TiB$_2$ (P6/mmm, No. 191), Re interstitial migration / optB86b-vdW on r2SCAN geometries (remark: not checked against measurements) / E$_m$ in the (001) plane 0.62 eV / activation energy for migration in three dimensions 1.47 eV / relative energy of the true interstitial configuration, referenced to the most stable configuration with the atom on a host site 0.12 eV / direct interstitial hopping barrier (no intermediate substitutional configuration) 0.50 eV
ZnInGaO$_4$ (R3m, No. 160), Sb-on-In substitution (Sb$_{In}$), ordered model, q = +2, n$_{def}$ = 1×10²⁰ cm⁻³, without phonon-carrier scattering / r2SCAN + T-matrix and Boltzmann transport (remark: this method missed its lab check on dopants that give free carriers; the defect's scattering is probably a little low; the real, disordered material conducts heat much less well) / ⟨τ$_{ph}$-def⁻¹⟩ at 0.5 THz 0.015 ns⁻¹ / ⟨τ$_{ph}$-def⁻¹⟩ at 1 THz 0.20 ns⁻¹ / ⟨τ$_{ph}$-def⁻¹⟩ at 1.5 THz 0.95 ns⁻¹ / ⟨τ$_{ph}$-def⁻¹⟩ at 2 THz 3.0 ns⁻¹
ZnF$_2$(101) slab, reaction Zn(acac)* + F* + Sn(acac)2(g) → Zn(acac)2* + SnF(acac)(g) at a top Zn atom (originally bonded to 5 F), 1.32 nm² surface cell / HSE06-D3(BJ)//r2SCAN+rVV10 (remark: not checked against measurements; a state may be metastable) / ΔE of ligand uptake -0.37 eV
α-cristobalite SiO$_2$(101) at a hydroxyl coverage of 4.9 nm⁻² (one OH per silanol Si), reaction O-Mg(C5H5)* + H2 → O-MgH* + CpH (co-reactant's ligand exchange; following O-H* + MgCp2 → O-Mg(C5H5)* + CpH; the grafted Mg is bonded to one O and one OH of the surface), 1.63 nm² supercell / HSE06-D3(BJ)//r2SCAN+rVV10 (remark: not checked against measurements) / ΔE$_{ads}$ of the pre-reaction complex (negative when bound) -0.07 eV / net energy change from isolated reactants to isolated products 1.27 eV / net energy change for adsorption plus surface reaction, starting from separated reactants and excluding product desorption 0.60 eV / energy of desorption of the volatile reaction product 0.67 eV
zinc-blende GaAs (F-43m), O on As's site next to O on As's site, charge +2, C2v symmetry, local vibrational mode: the highest of 6, shared by the defect's O and O / r2SCAN / harmonic wavenumber ν̃ 445 cm-1 / harmonic mode frequency ω (64-site supercell, Brillouin zone sampled at one point) 444 cm-1 / harmonic vibrational wavenumber after ¹⁶O → ¹⁸O substitution of both defect O atoms 422 cm-1
otherwise H-covered Ge(001)-2×1, reaction GeH2* → Ge* + H2(g) (elimination from an adsorbed fragment; the group's H leaves with one of its own H atoms) bridging the two atoms of one dimer (Ge and Ge), 2.56 nm² cell / transition-state theory on HSE06-D3(BJ)//r2SCAN+rVV10 (remark: not checked against measurements; the surface rearranged as it relaxed) / decadic logarithm of the kinetic constant for passing over the barrier, k in s⁻¹, at 300 °C 3.7 / decadic logarithm of the kinetic constant for passing over the barrier, k in s⁻¹, at 400 °C 5.1 / decadic logarithm of the kinetic constant for passing over the barrier, k in s⁻¹, at 500 °C 6.1
monoclinic ZrO$_2$, Si-C pair (Si$_{Zr}$–C$_{O}$), charge -1, spin 1/2, on the O site with 4 Zr at a mean 2.21 Å, about C1 symmetry, nucleus: O with 3 Zr at 2.03 to 2.13 Å, 2.71 Å from the atom with the most spin / r2SCAN on HSE06 geometries (remark: this charge is never the stable one; in a test radical the isotropic part was over 25% off the all-electron value) / Fermi contact hyperfine coupling a$_{iso}$ of ¹⁷O -8.24 MHz / ¹⁷O anisotropic hfi parameter (A∥ − a)/2 -2.63 MHz
diamond cubic Si, Te-Bi pair (Te$_{Si}$–Bi$_{Si}$), M$_{tot}$ = 0 μ_B at q = +1, M$_{tot}$ = 1 μ_B at q = 0 / DD-r2SCAN + one-dimensional multiphonon theory with HSE06 coupling (remark: it has rearranged away from the named sites; from an extrapolated curve; near or past the s-wave limit, so it only shows fast capture; such values missed their lab check badly, and real capture can be far faster) / electron-capture cross section of the +1 charge state at 300 K, direct multiphonon process 4.5e-14 cm²
CHCN* → CH* + CN* on Al/Ru-terminated RuAl(110) / harmonic transition-state theory on optB88-vdW//rev-vdW-DF2 (remark: the same calculation in rev-vdW-DF2 missed its lab check on barriers) / log10 k$_f$(200 °C) in s⁻¹ 8.2 / log10 k$_f$(300 °C) in s⁻¹ 9.1 / log10 k$_f$(400 °C) in s⁻¹ 9.7 / log₁₀(k_−1/s⁻¹), reverse step, per site with θ = 1 for each reacting adsorbate, T = 300 °C 0.9
vapor-phase oxidative addition (OA) step Ir(CH$_2$CHCH$_2$)(CO)$_2$ + SiH$_2$Cl$_2$ → Ir(CH$_2$CHCH$_2$)(SiH$_2$Cl)Cl(CO)$_2$ / ωB97X-D3(BJ) (remark: the path may end in a higher isomer of the product) / charge on the iridium centre in the product by Hirshfeld partitioning 0.13 e
wurtzite GaN (P63mc), Cd on Ga's site next to Cd on Ga's site, net spin 2 μB at charge 0 and 1 μB at charge -1 / HSE06 (remark: from an extrapolated curve; such values missed their lab check) / Franck–Condon shift d$_{FC}$ in charge state 0, from the geometry of charge state -1 0.22 eV / dimensionless Huang–Rhys coupling constant S for the defect relaxing in charge state 0 from its charge -1 geometry 4.5
individual Mn adatom at the Au(111) B-step with triangular microfacets / transition-state theory on RPBE with r2SCAN+rVV10's prefactor (remark: the same calculation in r2SCAN+rVV10 missed its lab check on barriers; the adatom is metastable, as it's lower once it enters or rearranges the surface) / Γ$_{hop}$ per path on the terrace at 25 °C 4.3e+10 s⁻¹ / Γ$_{hop}$ per path on the terrace at 100 °C 9.6e+10 s⁻¹
amorphous gallium-zinc oxide (2:1 Ga:Zn), O atom (bonded to 2 Ga and 1 Zn; 1.56 Å from the defect) at interstitial H (charge -1; as a hydroxyl; nearest metals Ga at 2.3 Å, Zn at 2.4 Å, Ga at 2.5 Å, Ga at 2.5 Å and Zn at 2.7 Å) / r2SCAN (remark: such values missed their lab check; a learned potential made the glass; metals trap two of the electrons; includes a lasting rearrangement of the glass; the sign means little, as η is near 1) / ¹⁷O quadrupole coupling constant (C_Q) -3.66 MHz / η (EFG) 0.95
clean Cu$_2$O(111) surface, surface O atom (bonded to 2 Cu, and to Si of the adsorbate; level with the adsorbate-free surface's top heavy atom) beside reacted SiH2(NEt2)2 (split into C8H21N2Si (on Cu and O) and H (on Cu)), at a coverage of 0.81/nm² / PBEsol ΔSCF on r2SCAN+rVV10 geometries (remark: its lab check passed, but had no case like this; another termination may be more stable; the surface is metastable, as it has a lower form; includes a rearrangement of the slab; other products may be lower) / O 1s core-level binding energy (CLBE, from the surface's pre-adsorption vacuum level, aligned to one measured peak) 536.43 eV / O 1s chemical shift referenced to the substrate's own O 1s line 0.43 eV
CuAu-I ordered InGaAs2 (P-4m2), Be on Ga's site next to Si on In's site, In and Ga in alternate (001) planes (the real alloy is mostly random), charge 0, atom: Be with 4 As at 2.29 to 2.41 Å, part of the defect / r2SCAN ΔSCF (remark: such values missed their lab check, which had only other elements; one k-point can split like atoms by about 0.3 eV) / Be 1s core-level binding energy shift relative to substitutional Be on the Ga site in charge state -1 0.33 eV
arsenic vacancy near the HfO$_2$/GaAs(110) interface, GaAs side of interface 1 (upper (110) face, against HfO$_2$), 5.0 Å deep, coordinated by 4 Ga / r2SCAN (remark: one site in one model; the defect moves or rebonds away from this site; the same calculation in HSE06 missed its lab check) / effective Hubbard correlation energy U of the defect at charge -1 0.30 eV / effective Hubbard correlation energy U of the defect at charge -2 -0.34 eV